crystal & space group & system & theory & remark & result \\
\hline
Gd$_{4}$PtHg$_{2}$Ga & Pmmm & uniaxially strained by -0.75% along [010] & SevenNet-l3i5 (machine-learned potential) & without LO-TO splitting & highest Γ-point phonon frequency 129 cm⁻¹ \\
Hf$_{2}$Fe$_{2}$In & P4/mbm & - & TM & - & magnetic moment 0.57 Bohr magnetons per atom \\